Computed values

Compound	Case	Theory	Remark	O 1s BE shift vs. mean O BE of the defect-free film [eV]
amorphous In-Ga-Zn oxide (In:Ga:Zn = 5:1:3)	O atom (neighbours Zn at 2.01 Å (which has 4 O), In at 2.12 Å (3 O), In at 2.16 Å (5 O), In at 2.34 Å (6 O); 2.65 Å from the defect) at an O vacancy holding two H (charge 0; as two H on metals; the missing O was bonded to 3 In and 1 Ga; nearest metals Ga at 1.9 Å, In at 2.3 Å, In at 2.3 Å, In at 2.4 Å and In at 3.5 Å)	LAK ΔSCF on r²SCAN geometries	not checked against measurements; a learned potential made the glass	0.40